* amorphous SiO2 with 4.1 OH per nm², reaction O-[C4H12NSi]* + MoOCl4 → O-MoCl4(O[C4H12NSi])* at a full inhibitor layer of bis(dimethylamino)dimethylsilane (bound by SiMe2(NMe2)2 + H* → SiC4H12N* + C2H7N; 2.1 per nm²), 1.45 nm² cell, gas at 10 Pa: transition-state theory on HSE06-D3(BJ)//r2SCAN+rVV10 (remark: not checked against measurements; its electronic state is in doubt; one patch of a glass that a learned potential made; the adsorbed precursor is ionized, so this holds only at about one per cell; the slab has a lower form; with estimated vibrations) log10 of the rate constant of the reaction from the adsorbed state in s⁻¹ (400 °C) -4.4
* amorphous Si3N4 surface with 4.3 NH2 nm⁻² and 4.3 NH nm⁻², reaction N-H* + Hf(NMe2)4 → N-Hf(NMe2)3* + HNMe2 (Hf(NMe2)4 = tetrakis(dimethylamido)hafnium) at a full inhibitor layer of benzotriazole (bound by benzotriazole + NH2* → C6H4N3* + NH3; 3.4 per nm²), A = 1.16 nm², P = 10 Pa: transition-state theory on optB88-vdW//r2SCAN+rVV10 (remark: not checked against measurements; from a constrained structure, not a true saddle; its edge-sharing tetrahedra may be unusually reactive; one patch of a glass that a learned potential made; the slab has a lower form; with estimated vibrations) log10 of the rate constant of the reaction from the adsorbed state in s⁻¹ (250 °C) -30.9
* bare W(110) slab, reaction HfCp(NMe2)3 → C11H22HfN3* + H* (by C-H scission; HfCp(NMe2)3 = (cyclopentadienyl)tris(dimethylamido)hafnium) at a full inhibitor layer of butylphosphonic acid (bound by BuPO3H2 → PC4H10O3* + ½ H2; 5.4 per nm²), A = 1.48 nm², P = 10 Pa: transition-state theory on rev-vdW-DF2//r2SCAN+rVV10 (remark: not checked against measurements; a surface atom is drawn up, over an unknown barrier; from a constrained structure, not a true saddle; with estimated vibrations) log10 of the rate constant of the reaction from the adsorbed state in s⁻¹ (250 °C) -89.1
* amorphous Al2O3 with 7.2 OH per nm², reaction Mo(C6H6)2 → Mo(C6H6)* + C6H6 at a full inhibitor layer of aniline (bound by aniline + OH* → C6H6N* + H2O; 4.5 per nm²), 1.11 nm² cell, gas at 10 Pa: transition-state theory on HSE06-D3(BJ)//r2SCAN+rVV10 (remark: not checked against measurements; a structure isn't fully relaxed; a surface atom is drawn up, over an unknown barrier; from a constrained structure, not a true saddle; one patch of a glass that a learned potential made; the slab has a lower form; with estimated vibrations) log10 of the rate constant of the reaction from the adsorbed state in s⁻¹ (250 °C) -81.7
* bare Ru(0001) slab, reaction Ru(tmm)(CO)3 → Ru(tmm)(CO)2* + CO* (Ru(tmm)(CO)3 = tricarbonyl(trimethylenemethane)ruthenium) at a full inhibitor layer of acetic acid (bound by AcOH → C2H3O2* + ½ H2; 7.6 per nm²), A = 1.57 nm², P = 10 Pa: transition-state theory on rev-vdW-DF2//r2SCAN+rVV10 (remark: not checked against measurements; a surface atom is drawn up, over an unknown barrier; from a constrained structure, not a true saddle; its electronic state is in doubt; other bonds change too; with estimated vibrations) log10 of the rate constant of the reaction from the adsorbed state in s⁻¹ (250 °C) -47.6
* amorphous HfO2 surface bearing 6.7 OH groups per nm², reaction HfCl4 → HfCl3* + Cl* at a full inhibitor layer of iodoethane (bound by EtI → C2H5* + I*; 1.7 per nm²), A = 1.19 nm², P = 10 Pa: transition-state theory on optB88-vdW//r2SCAN+rVV10 (remark: not checked against measurements; one patch of a glass that a learned potential made; with estimated vibrations) log10 of the rate constant of the reaction from the adsorbed state in s⁻¹ (250 °C) 2.2
* amorphous TiO2 surface bearing 4.1 OH groups per nm², reaction O-[C5H13O2Si]* + HfCl4 → O-HfCl3* + [C5H13O2Si]Cl* at a full inhibitor layer of trimethoxy(propyl)silane (bound by Si(nPr)(OMe)3 + H* → SiC5H13O2* + CH4O; 2.0 per nm²), less one molecule per cell,, A = 1.46 nm², P = 10 Pa: transition-state theory on ωB97M-V//r2SCAN+rVV10 (remark: not checked against measurements; one patch of a glass that a learned potential made; with estimated vibrations) log10 of the rate constant of the reaction from the adsorbed state in s⁻¹ (250 °C) -2.2
* clean TiN(100) surface, reaction [C4H7O]* + HfCl4 → Cl* + [C4H7O]HfCl3* at a full inhibitor layer of butanal (bound by butanal → C4H7O* + ½ H2; 5.6 per nm²), less one molecule per cell,, A = 1.78 nm², P = 10 Pa: transition-state theory on optB88-vdW//r2SCAN+rVV10 (remark: not checked against measurements; from a constrained structure, not a true saddle; the rate leaves out the wait in a deeper state, so may be far too fast; the top may be a constrained point on the way into the layer; with estimated vibrations) log10 of the rate constant of the reaction from the adsorbed state in s⁻¹ (250 °C) 10.6
* H-capped silicon (100)-(2×1) surface, one H on each atom of the dimers, reaction Si-H* + Hf(NMe2)4 → Si-Hf(NMe2)3* + HNMe2 (Hf(NMe2)4 = tetrakis(dimethylamido)hafnium) at a full inhibitor layer of butylphosphonic acid (bound by BuPO3H2 + H* → PC4H10O3* + H2; 5.1 per nm²), less one molecule per cell,, A = 1.18 nm², P = 10 Pa: transition-state theory on rev-vdW-DF2//r2SCAN+rVV10 (remark: not checked against measurements; a structure isn't fully relaxed; a surface atom is drawn up, over an unknown barrier; from a constrained structure, not a true saddle; its electronic state is in doubt; other bonds change too; with estimated vibrations) log10 of the rate constant of the reaction from the adsorbed state in s⁻¹ (250 °C) -56.3
* wurtzite-type CoO(0001) surface with a bridging OH coverage of 5.7 nm⁻² (model of the native oxide of Co), reaction O-H* + Ru(EtCp)2 → O-Ru(EtCp)* + EtCpH (Ru(EtCp)2 = bis(ethylcyclopentadienyl)ruthenium) at a full inhibitor layer of acetylacetone (enol) (bound by Hacac + OH* → C5H7O2* + H2O; 2.8 per nm²), A = 1.40 nm², P = 10 Pa: transition-state theory on rev-vdW-DF2//r2SCAN+rVV10 (remark: not checked against measurements; a higher saddle may lie on the way; an unconfirmed saddle; other bonds change too; this method nearly closes the oxide's gap; with estimated vibrations) log10 of the rate constant of the reaction from the adsorbed state in s⁻¹ (250 °C) -23.5
* Mo native oxide, modeled as a-MoO3 with 4.1 OH/nm², reaction [C4H9S]* + MoO2Cl2 → Cl* + [C4H9S]MoO2Cl at a full inhibitor layer of butanethiol (bound by BuSH + OH* → C4H9S* + H2O; 4.1 per nm²), less one molecule per cell,, A = 1.46 nm², P = 10 Pa: transition-state theory on HSE06-D3(BJ)//r2SCAN+rVV10 (remark: not checked against measurements; from a constrained structure, not a true saddle; one patch of a glass that a learned potential made; with estimated vibrations) log10 of the rate constant of the reaction from the adsorbed state in s⁻¹ (400 °C) 2.3
* bare Cu(111), reaction [C4H9S]* + Hf(NEtMe)4 → NEtMe* + [C4H9S]Hf(NEtMe)3* (Hf(NEtMe)4 = tetrakis(ethylmethylamido)hafnium) at a full inhibitor layer of butanethiol (bound by BuSH → C4H9S* + ½ H2; 6.1 per nm²), less one molecule per cell,, 1.48 nm² cell, gas at 10 Pa: transition-state theory on rev-vdW-DF2//r2SCAN+rVV10 (remark: not checked against measurements; a higher saddle may lie on the way; a surface atom is drawn up, over an unknown barrier; an inhibitor lifts off the surface, over an unknown barrier; an unconfirmed saddle; with estimated vibrations) log10 of the rate constant of the reaction from the adsorbed state in s⁻¹ (250 °C) -7.5